Calculated properties

## supported Nb_3 cluster on hydroxylated α-Al2O3(0001) at a bridging-OH density of 15.3 nm⁻², energetically best arrangement flat on the substrate
r2SCAN+rVV10 results
shortest Nb-Nb distance within the cluster: 2.31 Å
shortest distance to a surface O atom: 2.25 Å
net Bader charge on the cluster: 0.31 e
net Hirshfeld spin moment on the cluster: 0.5 μB
adhesion energy against the free cluster frozen in this shape (positive if bound): 2.44 eV

## Nb_6 cluster on the clean RuAl(110) surface, energetically best arrangement flat on the substrate
GGA-PBEsol results
shortest Nb-Nb distance within the cluster: 2.53 Å
shortest distance to a surface Ru atom: 2.32 Å
net Bader charge on the cluster: 1.47 e
net Hirshfeld spin moment on the cluster: 0.0 μB
adhesion energy against the free cluster frozen in this shape (positive if bound): 22.53 eV

## Nb_2 cluster on the clean GaN(10-10) surface, energetically best arrangement flat on the substrate
r2SCAN+rVV10 results
shortest Nb-Nb distance within the cluster: 2.38 Å
shortest distance to a surface N atom: 1.94 Å
net Bader charge on the cluster: 1.34 e
net Hirshfeld spin moment on the cluster: 0.0 μB
adhesion energy against the free cluster frozen in this shape (positive if bound): 6.62 eV

## 4-atom niobium cluster on the (0001) surface of titanium, energetically best arrangement flat on the substrate
GGA-PBEsol results
remark: the program warned about an electronic state; the slab's magnetism may be an artefact
shortest Nb-Nb distance within the cluster: 2.54 Å
shortest distance to a surface Ti atom: 2.44 Å
net Hirshfeld spin moment on the cluster: 0.0 μB
adhesion energy against the free cluster frozen in this shape (positive if bound): 13.97 eV

## Nb_4 cluster on the clean NiAl(110) surface, energetically best arrangement flat on the substrate
r2SCAN+rVV10 results
shortest Nb-Nb distance within the cluster: 2.45 Å
shortest distance to a surface Ni atom: 2.44 Å
net Bader charge on the cluster: 0.28 e
net Hirshfeld spin moment on the cluster: 0.0 μB
adhesion energy against the free cluster frozen in this shape (positive if bound): 10.78 eV

## Nb_6/CoSi2(111) (bare, Si-Co-Si-terminated), lowest-energy non-flat-lying structure
r2SCAN+rVV10 results
shortest Nb-Nb distance within the cluster: 2.57 Å
shortest distance to a surface Si atom: 2.45 Å
net Bader charge on the cluster: 3.67 e
net Hirshfeld spin moment on the cluster: 2.1 μB
adhesion energy against the free cluster frozen in this shape (positive if bound): 23.12 eV